Task: estimate the r²SCAN+U result for NaTlNiF6 [P-31c] (at 300 K).
Answer: cubic anharmonicity of the forces at classical thermal amplitudes as a percentage of the harmonic term 22, percentage contribution of four-phonon processes to the scattering of heat-carrying phonons 12 and wave-like tunneling share of κL in percent 18

Q: What does r2SCAN give for OsSbS [#14]?
A: The vibrational Helmholtz free energy at 50 K is 41 meV per atom, the vibrational Helmholtz free energy at 100 K is 39 meV per atom, the vibrational Helmholtz free energy at 200 K is 25 meV per atom, the vibrational Helmholtz free energy at 298 K is 2 meV per atom, the vibrational Helmholtz free energy at 600 K is -111 meV per atom and the vibrational Helmholtz free energy at 1000 K is -320 meV per atom.

Task: estimate the HSE06 result for Hg2ZnS3 [#36].
Answer: electronic contribution to the dielectric constant 6.63, n 2.58, Δn 0.006, sub-bandgap reflectance 0.194 and electronic polarizability volume 22.1 Å³ per formula unit

Q: What does r²SCAN+rVV10 and r²SCAN give for HgZn2Se3 [#9] (remark: signs depend on the cell's orientation)?
A: The piezo constant e11 is -0.17 C/m², the piezo constant e12 is 0.17 C/m², the piezo constant e13 is -0.02 C/m², the piezo constant e15 is -0.12 C/m², the piezo constant e24 is -0.14 C/m² and the piezo constant e26 is 0.17 C/m².

Task: estimate the r²SCAN + SOC result for pyrite-type CdO2.
Answer: electrical conductivity per relaxation time σ/τ of the undoped material at 900 K 0.00017 ×10¹⁸ per Ω m s

Task: estimate the r2SCAN result for LiSr3RuO6 [R-3c] (at 300 K).
Answer: lattice contribution to the thermal conductivity parallel to a 3.1 W m-1 K-1, κL,b 3.1 W m-1 K-1 and lattice thermal conductivity κl in the c direction 3.4 W m-1 K-1

Q: What does HSE06 + SOC give for free carriers (electrons) in Ba6TeSe3S2 [#12]?
A: The maximum PF/τ at 300 K is 10 ×10¹⁰ W/(m K² s), the maximum PF/τ at 600 K is 28 ×10¹⁰ W/(m K² s) and the maximum PF/τ at 900 K is 48 ×10¹⁰ W/(m K² s).

Q: What does r²SCAN+U+rVV10 give for pyrochroite Mn(OH)2 [P-3m1]?
A: The computed E_gap is 2.43 eV.